DFT results

1. zincblende indium(III) phosphide, C-vacancy pair (CP–VP), charge +1, spin 1/2, about Cs symmetry, nucleus: In with 4 P at 2.55 to 2.59 Å, 4.11 Å from the atom with the most spin, mean of 2 alike: DFT-HSE06 (remark: this charge is never the stable one; the isotropic part lacks core polarization) isotropic ¹¹⁵In hyperfine coupling a 57.1 MHz, axial ¹¹⁵In hyperfine coupling b (A∥ = a + 2b) 3.58 MHz
2. bixbyite indium sesquioxide (Ia-3, cubic), substitutional Cd on the In site (CdIn), charge +1, spin 1, on the In site with 6 O at a mean 2.19 Å, about C2 symmetry, nucleus: In with 6 O at 2.12 to 2.29 Å, 2.29 Å from the atom with the most spin, mean of 2 alike: DFT-HSE06 (remark: a lower, rearranged state exists; the isotropic part lacks core polarization) isotropic ¹¹⁵In hyperfine coupling a -30.1 MHz, axial ¹¹⁵In hyperfine coupling b (A∥ = a + 2b) -0.81 MHz